DFT results

CaAl2Si2-type BaMg2As2, (11-20) facet, thickness t = 11.2 Å; PET-OMat-S (machine-learned potential); surface energy 0.62 J/m²
Nb2MoNi [P4/mmm, tetragonal], (110) facet, thickness t = 4.5 Å; MACE-MPA-0 (machine-learned potential); surface energy 1.97 J/m²
Na2LiCoH6 [Fm-3m, cubic], (110) facet, thickness t = 7.4 Å; DFT-HSE06; surface energy 0.62 J/m²
ScNb2B6 [P6/mmm, hexagonal], (10-10) facet, thickness t = 13.9 Å; r²SCAN+D3(BJ); surface energy 4.10 J/m²
Rb2TcCl2I4 [C2/m], (110) surface, 18.3 Å film; r²SCAN+SOC (remark: doubtful: it includes the strain energy of another functional's geometry); surface energy 0.07 J/m²
CaO2 [Pna2_1, orthorhombic], (100) facet, thickness t = 3.5 Å; PBEsol+D3(BJ) (remark: doubtful: it includes the strain energy of another functional's geometry); surface energy 1.26 J/m²
CoPtNi3 [R3m, rhombohedral], (11-20) facet, thickness t = 3.9 Å; DFT-HSE06 (remark: doubtful: it includes the strain energy of another functional's geometry); surface energy 1.73 J/m²
Ru2Al3 [I4/mmm, tetragonal], (110) facet, thickness t = 8.7 Å; optB88-vdW (remark: doubtful: it includes the strain energy of another functional's geometry); surface energy 2.09 J/m²
Mg2Cr2O7 [C2/m, monoclinic], (110) facet, thickness t = 14.8 Å; DFT-HSE06 (remark: doubtful: it includes the strain energy of another functional's geometry); surface energy 0.20 J/m²
Co2NiCu2 [R-3m, rhombohedral], (10-11) facet, thickness t = 8.5 Å; PET-OMat-S (machine-learned potential); surface energy 2.08 J/m²
CaAgBi [P6_3mc, hexagonal], (10-10) facet, thickness t = 12.5 Å; BEEF-vdW (remark: doubtful: it includes the strain energy of another functional's geometry); surface energy 0.68 J/m²
ScTi2N2 [Immm], (010) surface, 4.1 Å film; DFT-r2SCAN; surface energy 1.92 J/m²